Relaxed structures from a DFT study of P on O's site in Ta2O5 (C2/c)

They can include metastable forms and reference structures, such as a clean host or a free molecule. Learned potentials proposed many of the starting structures, and made any amorphous part.

A periodic cell (O49PTa20, charge -1), relaxed in r2SCAN with forces of up to 0.23 eV/Å left:
70
Lattice="6.4114 -7.3006 0.0282 -7.7548 -2.4335 5.341 -5.068 -7.3006 -5.3974" pbc="T T T"
Ta -0.778 -13.426 -4.144
O -5.391 -6.766 -4.004
Ta -3.616 -6.034 -3.962
Ta -3.629 -10.969 -3.919
O -1.781 -14.965 -3.391
O -1.78 -10.074 -3.365
O 2.218 -11.74 -2.964
O -4.262 -9.458 -2.808
O -0.851 -12.408 -2.606
O -7.253 -10.057 -2.602
O -0.744 -7.537 -2.545
O -3.275 -11.804 -1.994
O 3.188 -9.294 -2.022
O -3.247 -6.943 -2.039
Ta -7.893 -8.545 -1.466
O -6.109 -7.941 -1.454
O -6.056 -12.662 -1.367
Ta -1.376 -10.929 -1.412
O 0.317 -10.015 -1.443
Ta -1.444 -6.039 -1.423
Ta -4.278 -13.35 -1.269
Ta 2.069 -10.818 -1.319
O 0.336 -5.35 -1.297
Ta -4.276 -8.461 -1.247
Ta 2.099 -6.072 -1.231
O -2.423 -14.244 -0.69
O -8.853 -11.825 -0.713
O -2.42 -9.384 -0.706
O -2.455 -4.492 -0.729
O 3.965 -6.949 -0.649
P -5.355 -5.45 -0.58
O -4.931 -14.905 -0.221
O -4.932 -10 -0.175
O 1.447 -7.581 -0.135
O 1.445 -2.698 -0.092
O -7.822 -14.33 0.129
O -7.858 -9.471 0.114
O -1.452 -7.017 0.141
O -1.524 -11.856 0.19
O -1.455 -2.156 0.15
O -3.977 -2.781 0.616
O -3.98 -12.523 0.666
O -10.348 -10.072 0.658
O -3.92 -7.752 0.735
O 2.445 -5.218 0.719
Ta -8.506 -6.111 1.25
Ta -2.135 -3.697 1.219
O -6.735 -11.639 1.293
Ta -8.535 -10.963 1.256
O -0.314 -9.266 1.338
Ta -2.097 -8.543 1.261
Ta -4.958 -10.956 1.398
Ta 1.439 -8.535 1.442
O -0.344 -4.362 1.36
O -6.801 -6.869 1.47
Ta -4.964 -6.184 1.492
O -3.092 -10.077 1.991
O -9.522 -7.657 1.959
O -3.138 -5.245 1.974
O -5.625 -9.439 2.519
O 0.796 -7.018 2.543
O -5.625 -4.639 2.581
O -2.083 -7.562 2.827
O -8.519 -5.137 2.824
O -4.645 -2.096 3.344
O -4.586 -6.991 3.479
Ta -2.765 -10.935 3.939
O -0.992 -10.214 4.043
Ta -2.77 -6.07 3.958
Ta -5.64 -3.646 4.121

A periodic cell (O49PTa20, charge +3), relaxed in r2SCAN with forces of up to 0.48 eV/Å left:
70
Lattice="6.4114 -7.3006 0.0282 -7.7548 -2.4335 5.341 -5.068 -7.3006 -5.3974" pbc="T T T"
Ta -0.686 -13.42 -4.134
Ta -3.612 -10.912 -3.987
O -5.366 -6.839 -4.046
Ta -3.608 -6.042 -4.007
O -1.764 -14.901 -3.369
O -1.784 -10.054 -3.399
O -4.351 -9.467 -2.901
O 2.063 -11.981 -2.677
O -0.739 -12.428 -2.576
O -7.095 -9.89 -2.578
O -0.749 -7.495 -2.636
O -3.294 -11.812 -2.057
O -3.229 -6.973 -2.086
O 3.069 -9.334 -2.013
O -6.161 -12.64 -1.47
Ta -1.404 -10.97 -1.477
Ta -7.8 -8.399 -1.451
Ta -1.412 -6.038 -1.463
Ta -4.36 -13.329 -1.386
Ta -4.192 -8.459 -1.379
O 0.346 -5.313 -1.302
Ta 2.187 -10.892 -1.198
O 0.368 -10.318 -1.238
O -5.993 -7.691 -1.213
Ta 2.036 -6.127 -0.964
O -8.892 -11.835 -0.787
O -2.535 -14.218 -0.745
O -2.49 -9.445 -0.738
O -2.49 -4.547 -0.664
O 3.945 -6.972 -0.636
O -5.022 -14.769 -0.166
O 1.407 -7.688 -0.152
O 1.454 -2.709 -0.211
O -7.886 -14.346 0.026
O -1.298 -7.098 0.039
O -1.423 -11.912 0.122
O -7.85 -9.455 0.057
O -1.384 -2.146 0.082
O -5.081 -9.584 0.165
O -3.702 -7.562 0.474
O -4.028 -12.398 0.576
O -10.37 -10.044 0.563
O 2.463 -5.208 0.715
O -3.858 -2.709 0.677
Ta -8.532 -10.94 1.17
Ta -1.983 -8.552 1.171
O -7.06 -7.029 1.246
Ta -8.657 -6.021 1.163
P -4.77 -5.183 1.177
Ta -1.998 -3.545 1.249
O -6.745 -11.636 1.296
O -0.294 -4.388 1.327
O -0.266 -9.321 1.361
Ta -5.347 -7.71 1.44
Ta -4.986 -10.985 1.462
Ta 1.48 -8.578 1.525
O -3.247 -5.073 1.894
O -3.15 -9.999 2.004
O -9.629 -7.581 1.964
O -5.603 -4.42 2.34
O 0.729 -7.018 2.474
O -5.707 -9.345 2.565
O -2.103 -7.523 2.702
O -8.585 -5.083 2.752
O -4.681 -7.145 3.233
O -4.572 -2.054 3.361
Ta -2.832 -6.104 3.847
Ta -2.716 -10.853 3.894
O -0.964 -10.183 4.004
Ta -5.603 -3.626 4.074
